Formula, Space group, Case, Theory, Remark, net magnetization [μB per atom]
CrCs4S4, I-42m, -, HSE06 hybrid DFT, -, 0.22
Fe5TaTi4(110) surface, P4/mmm, thickness t = 8.3 Å, DFT (PBEsol), doubtful, 0.04